First-principles data

Si [C2/m, monoclinic] (+3.6% uniaxial strain along [100], other dimensions held) was studied in DFT (PBEsol), where its energy relative to the unstrained cell equals 11.37 meV/atom and its uniaxial stress, positive in tension equals 4.866 GPa.
MgGe2O5 [P-1] was studied in DFT (PBEsol) (remark: doubtful), where its hole mass (harmonic mean over directions) equals 2.845 m_e.
In the lab, SiC (β, cubic, F-43m) shows a formation enthalpy of -65.3 kJ/mol (298 K). Within r2SCAN meta-GGA, wurtzite SiC (started as wurtzite) (remark: doubtful: it includes the strain energy of another functional's geometry) is found to have a formation energy of -0.36 eV per atom.
Within DFT (PBEsol), Pt2Si [P6_3/mmc, hexagonal] (on the lattice of Ni2Si) is found to have a density of states within about 0.2 eV of the Fermi level of 0.357 states/eV per atom.
PtZrS4 [P2/m, monoclinic] was studied in PBE0@PBE, where its calculated smallest direct gap equals 2.413 eV.
MgSnTa2O8 [Amm2] (+1% biaxial strain in the (010) plane, other dimensions held) was studied in DFT (PBE), where its hole mass (harmonic mean over directions) equals 1.555 m_e, its energy relative to the unstrained cell equals 1.440 meV/atom and its mean in-plane stress, positive in tension equals 1.825 GPa.
TiO2(B) [C2/m] (-1% uniaxial strain along [010]) was studied in r2SCAN meta-GGA, where its energy relative to the unstrained cell equals 1.024 meV/atom and its uniaxial stress, positive in tension equals -2.559 GPa.
Within DFT-LDA, AuGaSeTe [R3m] is found to have a density of states within about 0.2 eV of the Fermi level of 0.683 states/eV per atom and a mean Fermi velocity of 4.156 10⁵ m/s.
Pd3Co3Fe2 [Fmmm, orthorhombic] was studied in DFT (PBEsol), where its volume equals 12.4 Å³ per atom.
Within MACE-MPA-0 (machine-learned potential), K2Cs [P6_3/mmc, hexagonal] (-2% biaxial strain in the (0001) plane) is found to have a volume of 85.0 Å³ per atom.
Within DFT (PBE), α-Ge3N4 (-0.8% biaxial strain in the (0001) plane) is found to have a calculated band gap of 2.15 eV.
ordered Mg0.5Zn0.5Se [R3m, rhombohedral] was studied in DFT (PBEsol), where its lattice constant a equals 4.084 Å, its lattice constant c equals 20.14 Å, its density equals 4.242 g/cm³, its mean distance to the nearest neighbour equals 2.473 Å, its shortest distance from Mg to its first shell of neighbours equals 2.530 Å and its longest distance from Mg to its first shell of neighbours equals 2.577 Å.